Relaxed structures from a DFT study of B on Y's site in YAl3N4 (Cm)

They can include metastable forms and reference structures, such as a clean host or a free molecule. Learned potentials proposed many of the starting structures, and made any amorphous part.

A periodic cell (Al27BN36Y8), relaxed in r2SCAN with forces of up to 0.33 eV/Å left:
72
Lattice="0 -9.8123 0 9.1326 0 5.0285 -8.6343 -4.9061 5.0669" pbc="T T T"
B -0.044 -9.819 0.037
N 0.103 -8.556 1.032
N 0.103 -1.276 1.039
N 0.15 -4.912 1.269
Al 1.8 -8.289 1.983
Al 1.8 -1.537 1.986
Al 1.838 -4.913 2.055
Al -1.314 -8.278 2.334
Al -1.313 -1.547 2.338
Al -1.331 -4.914 2.375
N -1.177 -6.599 3.328
N -1.177 -3.228 3.328
N -1.207 -9.818 3.423
N 4.709 -4.915 3.415
N 4.803 -8.208 3.489
N 4.802 -1.623 3.486
N 1.284 -8.197 3.861
N 1.29 -4.914 3.929
N 1.284 -1.632 3.865
N -4.643 -9.82 3.96
N -4.653 -6.517 4.008
N -4.653 -3.309 4.008
Al 0.402 -9.82 4.433
Al 0.412 -6.561 4.41
Al 6.339 -4.916 4.442
Al 0.413 -3.268 4.414
Al -5.528 -11.461 4.486
Al -5.527 -8.18 4.488
Al 6.432 -8.212 4.518
Al 6.43 -1.618 4.517
Al -5.616 -4.914 4.589
Y -2.704 -9.82 5.028
Y 3.211 -8.151 5.032
Y -2.656 -6.514 5.033
Y -2.657 -3.322 5.034
Y 3.213 -1.68 5.033
Y -8.609 -11.549 5.054
Y 3.209 -4.914 5.054
N 3.33 -9.821 6.34
N -2.574 -11.483 6.365
N -2.574 -8.163 6.367
N -5.863 -11.493 6.514
N 0.093 -9.821 6.476
N 6.001 -8.184 6.505
N -5.864 -8.146 6.515
N 0.118 -6.558 6.503
N 3.291 -6.514 6.461
N -2.472 -4.918 6.481
N 6 -4.913 6.49
N 0.116 -3.273 6.504
N 3.289 -3.317 6.461
N 6 -1.643 6.504
N -5.732 -4.913 6.576
Al -0.861 -11.46 7.127
Al 5.034 -9.819 7.113
Al -0.861 -8.183 7.128
Al 5.034 -6.536 7.155
Al -0.754 -4.916 7.241
Al 5.033 -3.292 7.155
Al -4.029 -11.488 7.517
Al 1.861 -9.821 7.485
Al -4.031 -8.154 7.516
Al -4 -4.915 7.544
Al 1.806 -6.529 7.594
Al 1.805 -3.302 7.595
N 1.994 -11.438 8.482
N 1.996 -8.205 8.481
N 1.688 -4.915 8.854
N -1.399 -11.448 9.001
N -1.402 -8.194 9.001
N -1.041 -4.915 9.239
Y 0.523 -8.09 10.076
